DFT results

RPBE ΔSCF on r²SCAN+rVV10 geometries run on adsorbate-free Ru (0001) facet, surface Ru atom (bonded to 9 Ru, and to 2 C of the adsorbate; 0.1 Å above the adsorbate-free surface's top heavy atom; one of 2 alike) beside the adsorbed product of the step Ru(EtCp)2 → Ru(EtCp)* + EtCp*, coverage 0.99 per nm² (remark: its lab check passed, but had no case like this; the product may have lower forms) finished: Ru 3d5/2 core-level binding energy relative to E_F (calibrated against one experimental peak) = 279.70 eV, Ru 3d5/2 CLS relative to the substrate component = -0.30 eV